DFT results

- tetragonal UOSe (space group P4/nmm, tetragonal), neutral Se vacancy defect, calculated in a cell of 24 atoms: PBEsol total spin magnetic moment of the cell 17.9 μ_B, maximum local spin moment 1.782 μ_B
- tetragonal BaSrMnO4 (space group I4mm, tetragonal), Al dopant on a Mn site, 1 out of 4: r2SCAN total spin magnetic moment of the cell 2 μ_B, maximum local spin moment 2.573 μ_B
- delafossite AgAlO2 (space group R-3m), Co substituting for Ag, 1 in 7: mBEEF total spin magnetic moment of the cell 2 μ_B, maximum local spin moment 1.991 μ_B
- orthorhombic Ba4SSe3 (space group Pmmm, orthorhombic), Br dopant on a S site, 1 out of 4: PBEsol (remark: doubtful) total spin magnetic moment of the cell 0.133 μ_B, maximum local spin moment 0.003 μ_B
- triclinic RbCrI3 (space group P-1, triclinic), neutral Rb vacancy defect, calculated in a cell of 30 atoms: LDA total spin magnetic moment of the cell 23 μ_B, maximum local spin moment 3.938 μ_B
- wurtzite-derived ZnSiN2, Mn dopant on a Si site, 1 out of 8: r2SCAN+rVV10 total spin magnetic moment of the cell 3 μ_B, maximum local spin moment 2.508 μ_B
- orthorhombic NiSO4 (space group Cmcm, orthorhombic), neutral S self-interstitial, calculated in a cell of 48 atoms: TASK (remark: not the ground state) total spin magnetic moment of the cell 15.99 μ_B, maximum local spin moment 1.762 μ_B
- strontium hexaferrite (SrFe12O19), neutral Fe vacancy defect (site 1 of 5), calculated in a cell of 64 atoms: HSE03 (remark: doubtful: the run may have ended in a false, metastable or unconverged electronic or spin state) total spin magnetic moment of the cell 100 μ_B, maximum local spin moment 4.202 μ_B